{"formula": "Ta2Nb", "sg": "P4/nmm", "xc": "DFT-r2SCAN", "remark": "without LO-TO splitting", "top optical phonon [cm⁻¹]": 201}
{"formula": "CsGeSbI6", "sg": "P312", "case": "pressure: 4 GPa", "xc": "MACE-MPA-0 (machine-learned potential)", "remark": "without LO-TO splitting", "top optical phonon [cm⁻¹]": 182}
{"formula": "VCoSi", "sg": "F-43m", "case": "biaxially strained by +2.4% in the (001) plane, cell otherwise fixed", "xc": "DFT-PBEsol", "remark": "without LO-TO splitting", "top optical phonon [cm⁻¹]": 355}
{"formula": "SnPtS4", "sg": "Imma", "xc": "DFT-PBEsol", "remark": "without LO-TO splitting", "top optical phonon [cm⁻¹]": 340}